| compound | symmetry | theory | 400–700 nm absorption cross section per volume of a sphere in water in the small-particle limit [μm²/μm³] | 700–1350 nm absorption cross section per volume of a sphere in water in the small-particle limit [μm²/μm³] |
|---|---|---|---|---|
| ZrCoAl₄ intermetallic | Pmma | DFT-r2SCAN | 12 | 4.0 |
| ScMg₁₅ intermetallic | P6̄m2 | DFT-r2SCAN | 8.8 | 1.7 |
| Nb₂Rh₉Ga intermetallic | P4/mmm | DFT-r2SCAN | 7.1 | 2.9 |
| Y₂Ir₄ZnSn₃ intermetallic | P4̄m2 | DFT-r2SCAN | 17 | 6.2 |
| PdPtCu₂ intermetallic | P4/mmm | DFT-r2SCAN | 18 | 5.2 |
| Zr2Rh2Ag | P4/mbm | DFT-r2SCAN | 14 | 6.4 |
| Ni₂₁Sb₂P₆ | Fm3̄m | DFT-r2SCAN | 15 | 5.6 |
| barium platinum silicide BaPt₄Si₁₂ | Im3̄ | DFT-r2SCAN | 18 | 5.5 |
| Y₄BiAs₂Se | P2/m | r2SCAN+rVV10 | 10 | 8.1 |
| titanium niobium aluminum carbide TiNb₃Al₂C₂ | P3m1 | DFT-r2SCAN | 12 | 5.3 |
| IrPt₃Sn₄ intermetallic | P2/m | DFT-r2SCAN | 17 | 7.4 |
| Sc₆Se₂S₃ | C2/m | DFT-r2SCAN | 41 | 6.9 |
| CaIrB | P-6m2 | DFT-r2SCAN | 9.5 | 11 |
| calcium yttrium selenide Ca₅YSe₆ | C2/m | r2SCAN+rVV10 | 0.87 | 16 |
| Sc₄C₂ON | I4̄m2 | DFT-r2SCAN | 20 | 13 |
| WFe₂Ni₂ intermetallic | C2/m | DFT-r2SCAN | 9.3 | 3.2 |
| YTi2CoIr | I4mm | DFT-r2SCAN | 12 | 5.4 |
| Cs₂Pd₂Au intermetallic | R3̄m | r2SCAN+rVV10 | 38 | 12 |
| ScRhCuGa intermetallic | F4̄3m | DFT-r2SCAN | 17 | 7.8 |
| CaIrZnAl | Cmc21 | DFT-r2SCAN | 20 | 6.3 |
| bismuth tin telluride Bi₂Sn₃Te₆ | R3m | r2SCAN+rVV10 | 9.1 | 3.1 |
| ScZr₂Ir intermetallic | Immm | DFT-r2SCAN | 15 | 4.9 |
| copper hafnium nitride CuHf₄N₃ | R3̄m | DFT-r2SCAN | 24 | 4.3 |
| A15 Ta₃Au | - | DFT-r2SCAN | 12 | 3.8 |
| Sc₂HfRh₄Zn intermetallic | R3̄m | DFT-r2SCAN | 17 | 5.6 |
| PtCu₂Sn₄ intermetallic | R3̄m | DFT-r2SCAN | 11 | 3.8 |
| MgPd₂In intermetallic | P4/mmm | DFT-r2SCAN | 37 | 2.4 |
| Rh4Ge3Sb | Pm | DFT-r2SCAN | 11 | 3.7 |
| Lu₂Ni₂Al intermetallic | Immm | DFT-r2SCAN | 19 | 5.5 |
| CaYCu2Ga4 | Amm2 | DFT-r2SCAN | 14 | 4.2 |
| Sr₃Ge₂Si₂ | Immm | DFT-r2SCAN | 9.9 | 13 |
| Ni6Ge2Si | P-62m | DFT-r2SCAN | 16 | 4.1 |